DFT results

Crystal & Space group & Case & Method & Remark & Result \\
\hline
ordered Hf0.5Ti0.5S2 & P-3m1, trigonal & 3 + 3 superlattice & r2SCAN+D3(BJ) & - & directionally averaged hole effective mass (harmonic mean) 1.212 m₀ \\
NiPtO4 & P-3m1, trigonal & 2 + 2 superlattice & EV93 & - & directionally averaged hole effective mass (harmonic mean) 2.467 m₀ \\
ZnSiO3 & R3c & - & r²SCAN & - & directionally averaged hole effective mass (harmonic mean) 1.988 m₀; median optical transition energy 12.71 eV \\
GdLuO3 & P3m1, trigonal & 1 + 1 superlattice & MVS & - & directionally averaged hole effective mass (harmonic mean) 1.002 m₀; largest atomic spin magnetic moment 6.747 Bohr magnetons \\
NaCuBrI & P3m1, trigonal & - & r²SCAN & doubtful & directionally averaged hole effective mass (harmonic mean) 0.711 m₀ \\
La2AgAuO4 & P-1, triclinic & 1 + 1 superlattice & PBEsol+D3(BJ) & doubtful & directionally averaged hole effective mass (harmonic mean) 0.840 m₀ \\
Sr2BiBr & R-3m & - & mBEEF & - & directionally averaged hole effective mass (harmonic mean) 0.458 m₀ \\
Ca2GeSiN4 & I-4 & - & HSE06 & doubtful & directionally averaged hole effective mass (harmonic mean) 1.029 m₀ \\
Li2TaNbFe2Sn2 & P-4m2, tetragonal & 1 + 1 superlattice & PBEsol & - & directionally averaged hole effective mass (harmonic mean) 0.928 m₀ \\
BSi2As & I-42d, tetragonal & - & r²SCAN & doubtful: the gap is so narrow that the bands may be inverted & directionally averaged hole effective mass (harmonic mean) 0.254 m₀ \\
AgCuAl2Se2Te2 & C2, monoclinic & - & mBJ & doubtful & directionally averaged hole effective mass (harmonic mean) 0.582 m₀ \\
ZrSnSe4 & I-4 & - & PBEsol & doubtful & directionally averaged hole effective mass (harmonic mean) 0.649 m₀ \\
PNCl2 & Cmc21 & - & r2SCAN+D3(BJ) & - & directionally averaged hole effective mass (harmonic mean) 2.660 m₀ \\
TiSnS4 & Imma, orthorhombic & 1 + 1 superlattice & r²SCAN & doubtful & directionally averaged hole effective mass (harmonic mean) 0.311 m₀ \\
ordered Sc0.5Ga0.5N & Pmc2_1, orthorhombic & - & TASK & doubtful & directionally averaged hole effective mass (harmonic mean) 2.870 m₀ \\
CaMgPb2P4 & P222_1, orthorhombic & 2 + 2 superlattice & r²SCAN & - & directionally averaged hole effective mass (harmonic mean) 0.383 m₀ \\
Ba3SrCa4Sn2Si2 & P1 & 2 + 2 superlattice & r²SCAN & - & directionally averaged hole effective mass (harmonic mean) 0.595 m₀ \\
Bi2TaVO8 & P2/c & 2 + 2 superlattice & PBEsol & - & directionally averaged hole effective mass (harmonic mean) 0.783 m₀ \\
2H-copper(I) gallium oxide & P6_3/mmc, hexagonal & - & PBEsol & doubtful & directionally averaged hole effective mass (harmonic mean) 3.427 m₀ \\
LiLa2AuO2TeS & Pm, monoclinic & 2 + 2 superlattice & PBEsol & - & directionally averaged hole effective mass (harmonic mean) 0.458 m₀ \\
Y2InGaC2O2 & P3m1, trigonal & 1 + 1 superlattice & SCAN & - & directionally averaged hole effective mass (harmonic mean) 0.564 m₀ \\
Hf2Au2InGa & R3m, rhombohedral & 1 + 1 superlattice & r²SCAN & doubtful & directionally averaged hole effective mass (harmonic mean) 0.510 m₀ \\
InCl (indium monochloride) & Fm-3m, cubic & - & TASK & - & directionally averaged hole effective mass (harmonic mean) 0.370 m₀ \\
Zn2TeSe & I-42d & - & MS0 & - & directionally averaged hole effective mass (harmonic mean) 0.264 m₀ \\
wurtzite-derived Mg2SbN3 & Cmc21 & - & r²SCAN & - & directionally averaged hole effective mass (harmonic mean) 0.547 m₀ \\
YLuNb2O8 & P-1, triclinic & 2 + 2 superlattice & PBEsol & - & directionally averaged hole effective mass (harmonic mean) 1.761 m₀ \\
CsSbS2 & R3m, rhombohedral & - & PBEsol & - & directionally averaged hole effective mass (harmonic mean) 1.386 m₀ \\
CuSiAsS & R3m, rhombohedral & - & SCAN+rVV10 & - & directionally averaged hole effective mass (harmonic mean) 0.363 m₀ \\
ordered ZnSe0.25Te0.75 & R3m, rhombohedral & - & HLE17 & - & directionally averaged hole effective mass (harmonic mean) 0.309 m₀ \\
ReGaSi & P4/nmm, tetragonal & - & HSE06 & doubtful & directionally averaged hole effective mass (harmonic mean) 0.245 m₀ \\
MgZn3Hg2Te2Se4 & Cm, monoclinic & - & r²SCAN & - & directionally averaged hole effective mass (harmonic mean) 0.254 m₀ \\
Sr2MgZnP2F2 & P21/m & 2 + 2 superlattice & r²SCAN & doubtful & directionally averaged hole effective mass (harmonic mean) 0.526 m₀ \\